[GW (G0W0 from PBEsol)] cubic aluminum monophosphide: computed smallest direct gap = 4.147 eV [experiment: smallest direct gap 3.62 eV]
[r2SCANh] InGa5As3Bi3 in P3m1, fixed InGa5As3Sb3 cell: computed smallest direct gap = 0.275 eV
[PBEsol0] ordered Ge0.5Si0.5O2 in Cmmm: computed smallest direct gap = 5.690 eV
[r2SCANh] Cs5Sr2As3 in I4/mmm: computed smallest direct gap = 0.809 eV
[B3LYP] Sr2TiGeO6 in Fm-3m, fixed Sr2ZrGeO6 cell: computed smallest direct gap = 4.358 eV
[r2SCAN meta-GGA] orthorhombic caesium lead bromide, uniaxially strained by +1% along [100]: computed smallest direct gap = 3.404 eV
[GW (G0W0 from PBEsol)] ordered GaSe0.5S0.5 in P-3m1: computed smallest direct gap = 2.155 eV
[GGA-PBEsol] Ba2PbHf3O9 in P4/mmm, biaxial ε∥ = -1.5%, (110) plane: computed smallest direct gap = 3.479 eV
[HSE06@PBE] ordered Zr0.75Hf0.25O2 in P-4m2, biaxial ε∥ = +2%, (001) plane: computed smallest direct gap = 5.858 eV
[GW (G0W0 from PBE)] PtAsF in P3m1, under 2 GPa pressure: computed smallest direct gap = 1.888 eV
[HSE06@PBE] SnSi7C8 in P3m1: computed smallest direct gap = 3.447 eV
[r2SCAN meta-GGA] Mg2SnGeO6 in Cm, biaxial ε∥ = +1.6%, (100) plane: computed smallest direct gap = 0.925 eV
[HSE06@PBE] Ga2AlP3 in Imm2: computed smallest direct gap = 2.725 eV
[GGA-PBE] ordered CdSe0.5Te0.5 in P3m1, biaxial ε∥ = -1.5%, (0001) plane (remark: doubtful: the gap is so narrow that the bands may be crossed or inverted): computed smallest direct gap = 0.098 eV
[GGA-PBEsol] Ca4P2O in I4/mmm: computed smallest direct gap = 1.409 eV
[GGA-PBEsol] ZnO (zinc monoxide), two-dimensional structure, biaxial strain ε∥ = +0.75%: computed smallest direct gap = 3.401 eV